{"formula": "Y2Au4InAl3 intermetallic", "sg": "P-4m2, no. 115", "xc": "DFT (r2SCAN)", "density of electronic states at ε_F [per eV per atom]": 0.45}
{"formula": "Cu2C3S3", "sg": "P-1, no. 2", "xc": "DFT (r2SCAN)", "density of electronic states at ε_F [per eV per atom]": 0.14}
{"formula": "Pd5Te8Se2", "sg": "Cm, no. 8", "xc": "r²SCAN+rVV10", "density of electronic states at ε_F [per eV per atom]": 0.43}
{"formula": "TaMnIrPt intermetallic", "sg": "Pmmm, no. 47", "xc": "DFT (r2SCAN)", "density of electronic states at ε_F [per eV per atom]": 0.50}
{"formula": "MgAu3Zn4 intermetallic", "sg": "Immm, no. 71", "xc": "DFT (r2SCAN)", "density of electronic states at ε_F [per eV per atom]": 0.23}
{"formula": "Pb6As2PI3", "sg": "C2/m, no. 12", "xc": "r²SCAN+rVV10", "density of electronic states at ε_F [per eV per atom]": 0.027}
{"formula": "Zn7GaAl4", "sg": "P-3m1", "xc": "DFT (r2SCAN)", "density of electronic states at ε_F [per eV per atom]": 0.28}
{"formula": "calcium lanthanum manganese oxide (Ca2LaMn2O7)", "sg": "Cmcm, no. 63", "xc": "r²SCAN+U", "density of electronic states at ε_F [per eV per atom]": 0.049}
{"formula": "SrPdZnSn2 intermetallic", "sg": "P4/nmm, no. 129", "xc": "DFT (r2SCAN)", "density of electronic states at ε_F [per eV per atom]": 0.36}
{"formula": "CaNi2Al", "sg": "Pmmn", "xc": "DFT (r2SCAN)", "density of electronic states at ε_F [per eV per atom]": 0.41}
{"formula": "Hf2CoIr", "sg": "Fm-3m", "xc": "DFT (r2SCAN)", "density of electronic states at ε_F [per eV per atom]": 0.29}
{"formula": "SrLaGa2 intermetallic", "sg": "P21/m, no. 11", "xc": "DFT (r2SCAN)", "density of electronic states at ε_F [per eV per atom]": 0.48}